Task: estimate the HISS+SOC result for SrLaBiS [R3m].
Answer: calculated band gap E_g 0.00 eV

Q: What does HSE06 give for Ga2NP [Pmm2]?
A: The calculated band gap E_g is 0.22 eV.

Q: What does HSE06 give for In7AlN4P4 [#156]?
A: The calculated band gap E_g is 0.00 eV.

Task: estimate the GLLB-SC result for cubic CsK2Sb ((001) biaxial strain, ε = -3%).
Answer: calculated band gap E_g 3.01 eV
When CsK2Sb (cubic, Fm-3m) is measured, the band gap is 1.0 eV (p-type photocathode).

Q: What does HSE06 give for Ge [#11]?
A: The calculated band gap E_g is 0.42 eV.

Q: What does SOGGA give for BaFe2C2 [#139] ((001) biaxial strain, ε = +3%)?
A: The calculated band gap E_g is 0.00 eV.

Q: What does HSE06 give for CsLiCdTe2 [I-4m2]?
A: The calculated band gap E_g is 2.38 eV.

Q: What does r2SCAN give for Na2MgHfTe4 [P2/m]?
A: The calculated band gap E_g is 0.61 eV.

Task: estimate the HISS result for Sr2RhAg [#123].
Answer: calculated band gap E_g 0.00 eV

Task: estimate the r2SCAN result for Sc6P3TeSe2 [#12] (in the Sc6As3TeSe2 lattice).
Answer: calculated band gap E_g 0.00 eV

Q: What does HSE12s give for Zr2NbCN [#5]?
A: The calculated band gap E_g is 0.00 eV.

Q: What does evGW0@r2SCAN give for fluorite CaF2?
A: The calculated band gap E_g is 11.25 eV.
Experiment gives it a band gap of 12.1 eV (bulk).

Q: What does HSE06 give for MgCd3S3Se [#156] (external pressure of 1 GPa)?
A: The calculated band gap E_g is 2.05 eV.

Q: What does HSE06 give for Ba4TeSe3 [R-3m]?
A: The calculated band gap E_g is 2.47 eV.

Task: estimate the r2SCAN result for Al6SbAs5 [#8].
Answer: calculated band gap E_g 0.28 eV

Task: estimate the BLYP result for Hg4SSe2Te [P4/mmm] (on the lattice of Pb4SSe2Te).
Answer: calculated band gap E_g 0.00 eV

Task: estimate the HSE06 result for zincblende CoN (external pressure of 9 GPa).
Answer: calculated band gap E_g 0.00 eV

Q: What does rVV10 give for Bi2In2STe5 [#160] (remark: doubtful: the gap is so narrow that the bands may be crossed or inverted)?
A: The calculated band gap E_g is 0.03 eV.

Task: estimate the HSE06 result for CaMgY4O8 [Amm2].
Answer: calculated band gap E_g 4.75 eV

Task: estimate the vdW-DF2 result for CdZn3Se3Te [#160].
Answer: calculated band gap E_g 0.29 eV

Task: estimate the HSE12s result for MoRuGe [P-6m2].
Answer: calculated band gap E_g 0.00 eV

Q: What does HSE06 give for Ga2Al2As3Sb [#5]?
A: The calculated band gap E_g is 1.52 eV.

Q: What does r2SCAN give for Na2LiAu3C6 [R32] (remark: doubtful: two programs disagree under PBEsol)?
A: The calculated band gap E_g is 1.94 eV.

Task: estimate the PBEsol result for Mg3Zn3S2Te2Se2 [#8].
Answer: calculated band gap E_g 0.96 eV